When Na1 O6 Re1 Si1 (P2/c, no. 13) is calculated with r2SCAN+rVV10, the formation energy is -2.30 eV per atom.

We ran r2SCAN+rVV10 on Mo2 Se5 Sn1 (P21, no. 4) and found that its formation energy is -0.66 eV per atom.

When Cu3SnO5 (Cm) is calculated with r2SCAN+rVV10, the formation energy is -1.00 eV per atom.

When AgP (C2/m) (no spin) is calculated with r2SCAN+rVV10, the formation energy is 0.00 eV per atom.

When Ge1 S3 Se1 (Pbcm, no. 57) is calculated with r2SCAN+rVV10, the formation energy is -0.19 eV per atom.

When O4 S1 Ti1 (P212121, no. 19) is calculated with r2SCAN+U+rVV10, the formation energy is -2.20 eV per atom.

When FeGeS2 (Pbcm) is calculated with r2SCAN+rVV10, the formation energy is -0.13 eV per atom.

We ran r2SCAN on Mo2 N5 Ta1 (Pca21, no. 29) and found that its formation energy is -0.77 eV per atom.